Calculated properties

We ran PBEsol on the YGeBi (001) surface in Cmcm (10.4 Å thick layer) and found that its vacuum work function is 4.04 eV.
When a Sr dopant on a U site in UCu2Si2 in I4/mmm (site fraction 1/5) is calculated with HSE06, the DOS within ~0.4 eV of EF is 0.252 states/eV per atom, the electron spin polarization in an energy window around EF is 28.87 %, the total spin magnetic moment of the cell is 9.435 Bohr magnetons and the maximum atom-resolved spin moment is 2.201 Bohr magnetons.
We ran PBEsol on TaPt in Cmcm and found that its enthalpy of formation is -0.57 eV/atom.
When a neutral missing La atom in LaNi2Si2 in P4/nmm (30-atom supercell) is calculated with r2SCAN+rVV10, the DOS within ~0.4 eV of EF is 0.577 states/eV per atom.
When a Cl dopant on a S site in ordered Li2S0.5Se0.5 in P4/mmm (site fraction 1/4) is calculated with PBEsol, the ΔE_sub is 1.33 eV.
We ran PBEsol on a (001) film of SrMg6La5 (about 8 Å thick ({110} on the underlying cubic axes)) and found that its cell length a is 5.565 Å, its b lattice parameter is 7.892 Å, its avg. NN distance rNN is 3.356 Å and its thickness d from the bottommost to the topmost atom is 5.554 Å.
We ran r2SCAN on B substituting for C (next to 6 W) in NbW2C3 in P-6m2 (1 in 12) and found that its cell length a is 2.960 Å, its c is 8.585 Å, its average of the 6 shortest interatomic distances from the doping site is 2.237 Å and its change in cell volume per atom is 0.782 %.
We ran HSE06 on the (100) surface of BiPO4 in Cmcm (3.5 Å film) and found that its calculated minimum direct energy gap is 4.803 eV.
We ran MACE-MPA-0 (machine-learned potential) on a neutral missing Hf atom in Ca2HfTaN4 in P2/m (relative to the pure elements, supercell of 32 atoms) and found that its defect formation enthalpy ΔHf is 4.74 eV.
We ran PBEsol on the (11-20) surface of La2AuZnSi2 in P-6m2 (8.5 Å film) and found that its surface energy γ is 1.34 J/m².
We ran HISS on a sheet of SnSSe and found that its electron affinity χ is 5.05 eV.
We ran HSE06 on the Ru4PdSi5 (110) surface in P4/mmm (8.2 Å thick layer) and found that its calculated Eg is 0.00 eV.
We ran LDA on a neutral missing O atom (site 2 of 3) in IrAgBi2O8 in P2/m (24-atom supercell) and found that its DOS within ~0.4 eV of EF is 0.492 states/eV per atom.
We ran PBEsol on TiAuCuIn in F-43m and found that its lowest optical phonon frequency at Γ (imaginary shown as negative) is 104.6 cm-1.
We ran r2SCAN+SOC on the Ce2Pd2Pb (100) surface in P4/mbm (7.8 Å thick layer) and found that its DOS within ~0.2 eV of EF is 3.589 states/eV per atom.
When CoNi3Pt4Se16 in P1 is calculated with HSE06 (remark: doubtful: it includes the strain energy of another functional's geometry), the mixing enthalpy with respect to P1 CoPtSe4 and P1 NiPtSe4 is -15.69 meV atom⁻¹.